DFT results

Ga2O3 in the amorphous state, Ga atom (with a share of the trapped electrons; neighbours O at 1.88, 1.96 and 1.99 Å; nearest metal Ga at 2.41 Å; 1.9 Å from the defect) at an O vacancy holding one H (charge -1; as H on metal; the missing O was bonded to 3 Ga; nearest metals Ga at 1.7 Å, Ga at 1.9 Å, Ga at 2.3 Å, Ga at 3.4 Å and Ga at 3.6 Å); LAK on r²SCAN geometries (remark: such values missed their lab check; a learned potential made the glass; metals trap two of the electrons, and in HSE06 such forms are almost never as stable as charge +1; the sign means little, as η is near 1); C_Q(⁷¹Ga) -31.3 MHz; η_Q 0.90
interstitial O in a non-crystalline In-Ga-Zn mixed oxide (In:Ga:Zn = 10:1:1 by moles of metal), at a site where it rests at charge 0 as a peroxide ion, with O bonded to In at 2.29 Å, In at 2.37 Å, and O bonded to Zn at 2.07 Å, In at 2.18 Å, In at 2.30 Å; DFT-r2SCAN (remark: a learned potential made the glass; not checked against measurements, and a related check on crystals missed; a single hole may be bound too weakly; one site in one model); (0/-1) CTL below the CBM 0.65 eV; (-1/-2) CTL below the CBM 0.42 eV; (0/-1) CTL above the VBM 0.39 eV; (-1/-2) CTL above the VBM 0.61 eV
SiHCH3(a) → CH3(a) + SiH(a) on the ruthenium (0001) surface; harmonic transition-state theory on optB88-vdW//rev-vdW-DF2 (remark: the same calculation in rev-vdW-DF2 missed its lab check on barriers; a bond is so stretched that an adsorbate may be little more than its pieces; the barrier may be far too high, as the path may not begin at the reactant's lowest pose); log10 k_fwd (s⁻¹) at 200 °C 0.9; log10 k_fwd (s⁻¹) at 300 °C 2.9; log10 k_fwd (s⁻¹) at 400 °C 4.3
OH-terminated amorphous SiO2 (4.1 OH nm⁻²), reaction O-H* + Ru(PhEt)(Et-chd) → O-Ru(PhEt)(Et-chd·H)* (Ru(PhEt)(Et-chd) = (1-ethyl-1,4-cyclohexadiene)(ethylbenzene)ruthenium) at a full inhibitor layer of butylphosphonic acid (bound by BuPO3H2 + OH* → PC4H10O3* + H2O; 3.4 per nm²), 1.45 nm² cell; optB88-vdW//r²SCAN+rVV10 (remark: not checked against measurements; a structure isn't fully relaxed; from a constrained structure, not a true saddle; one patch of a glass that a learned potential made; the slab has a lower form); E_TS relative to the separated reactants 5.18 eV; reaction barrier from the adsorbed state 6.42 eV; shift of the transition-state energy by the inhibitor, inhibited less uninhibited surface, each at its best site 6.35 eV
wurtzite GaN with 8.33% Li and 16.7% Si on the cation sublattice, stress-free, one quasi-random Ga36Si8Li4N48 cell; r²SCAN+rVV10 (remark: not checked against measurements); kt² 1.8 %
amorphous In-Ga-Zn oxide (In:Ga:Zn = 2:1:2), O atom (bonded to 1 Ga and 3 Zn at 1.91 to 2.16 Å), defect-free, quenched sample 2; HSE06 on r²SCAN geometries (remark: such values missed their lab check; a learned potential made the glass); ¹⁷O C_Q -2.05 MHz
thermal ALD of Rh on Rh(111) from alternating pulses of (η5-C5H5)Rh(CO)2 and H2O, doses: 10 Pa for 2 s then 100 Pa for 10 s, with 5 s purges; a mean-field microkinetic model on optB88-vdW//rev-vdW-DF2 (worse than guessing on published processes) (remark: this model missed its lab check; the model has no sink for the precursor's carbon, so any that stays limits growth; no growth of Rh, with solid C favoured; that may be false, as this functional puts deposition too far uphill; not yet steady); net per-cycle Rh growth at 100 °C 0.00 atoms/nm²
bare TiN(100), ordered monolayer of the thiol C12H26S (R-SH → RS* + ½ H2, R = dodecyl), 3.2 molecules per nm², 2 per cell; BEEF-vdW on rev-vdW-DF2 geometries (remark: this kind of calculation missed its lab check; such changes were mostly too negative); work function shift ΔΦ on coating 0.95 eV
rock-salt silver fluoride in Fm-3m, r2SCAN structure; DFT-PBEsol (remark: it has a gap, or nearly one, in some functional, so may be no metal; the lattice has imaginary phonons at 295 K in one or more functionals); average Fermi velocity 3.26 ×10⁵ m/s
aqueous Ga(OH)2(H2O)-AsH2 + H3PO4 reaction (Ga–As cleavage, GaAs cluster model), 6 further explicit waters, etchant at 1 mol/L, a path on which the metal first binds the new group; ωB97M-V/SMD//B3LYP-D4 (remark: this method missed its lab check; in ωB97M-V/SMD it lies below a neighboring minimum, so is no barrier from that side; the vibrations don't confirm a saddle; includes the metal's uptake of water; the metal may hold too few waters); free energy of the third transition state (Ga-As bond breaking) with respect to the isolated reactants at 25 °C -22.1 kJ mol⁻¹
scandium monosilicide (ScSi) in Cmcm, Sc on Si's site paired with one Si vacancy; DFT-r2SCAN (remark: not checked against measurements; uses lower magnetic states in which it wasn't relaxed); activation volume of migration along the c axis 5.4 Å^3; effective attempt frequency from the Vineyard formula, c direction 25 THz; absolute value of the imaginary vibrational frequency at the transition state for the jump along the c axis 3.9 THz
silicon (Si), interstitial carbon (C(i)) diffusion, path: the lowest for long-range travel, charge 0; DFT-r2SCAN (remark: this method missed its lab check); activation energy for migration under hydrostatic strain, volume change -1.5% 0.629 eV; activation energy for migration under hydrostatic strain, volume change +1.5% 0.718 eV; minimum hopping barrier among orientations at ε_biaxial = -2% in the (001) plane 0.864 eV; minimum hopping barrier among orientations at ε_biaxial = +2% in the (001) plane 0.717 eV; E_m under [110] uniaxial stress at -1% strain (most favourable orientation) 0.721 eV; E_m under [110] uniaxial stress at +1% strain (most favourable orientation) 0.668 eV
β-Si3N4(0001) termination carrying 6.0 NH2 + 6.0 NH per nm², Hf atom (in C4H15HfN4; bonded to 3 N, and to 2 N of the surface) of the adsorbed product of the step N-Hf(NMe2)3* + N2H4 → N-Hf(NMe2)2(NHNH2)* + HNMe2 (earlier: Hf(NMe2)4 binds at N-H and loses NMe2 as HNMe2), coverage 0.67 per nm²; r²SCAN ΔSCF on r²SCAN+rVV10 geometries (remark: its lab check passed, but had no case like this; its calibration, in a metal, may not carry over; the product may have lower forms; less sure for a transition metal in a compound); Hf 4f7/2 XPS binding energy referred to the vacuum level of the surface before adsorption and calibrated to a single measured peak 19.08 eV
tungsten disilicide (WSi2) in I4/mmm, cleavage on the (001) plane, C11b structure, cut between atomic planes 1.32 Å apart, with Si outermost on both sides; DFT-r2SCAN (remark: not checked against measurements); relaxed cleavage energy (sum over both faces, 1×1 cell) 5.36 J m-2; ideal work of separation W_sep to create two unrelaxed surfaces 5.44 J m-2; maximum traction under rigid separation 37.8 GPa; critical opening δ_c at peak cohesive stress 0.6 Å; rigid decohesion energy per bond crossing the cleavage plane 0.58 eV
HZO (HfZrO4) in Pc, iron atom occupying a hafnium lattice site (Fe(Hf)), polar orthorhombic phase, Hf and Zr in alternate (001) planes, charge 0, spin 3, about C1 symmetry, nucleus: O with 1 Fe at 2.07 Å, 1 Hf at 2.11 Å and 2 Zr at 2.13 to 2.25 Å, 2.07 Å from the atom with the most spin; DFT-HSE06 (remark: a lower, rearranged state exists); smallest-magnitude principal value of the ¹⁷O hyperfine tensor -5.43 MHz; intermediate-magnitude principal value of the ¹⁷O hyperfine tensor -6.37 MHz; ¹⁷O HFC principal value A_ii (greatest in magnitude) -14.4 MHz; core-polarisation term of the isotropic ¹⁷O HFCC 2.37 MHz
(0001)-oriented GaN with OH (θ = 0.75) and H2O (θ = 0.25) on separate top Ga atoms, after F-for-OH substitution at an areal density of 5.7 × 10¹⁴ cm⁻², removal of one surface atom as GaF3(g), 1.05 nm² cell; rev-vdW-DF2//r²SCAN+rVV10 (remark: not checked against measurements; an upper bound; the polar slab has an unscreened field; the starting surface has a lower form); energy cost of removal at the easiest site found, with any ligands abstracted from the surface 6.34 eV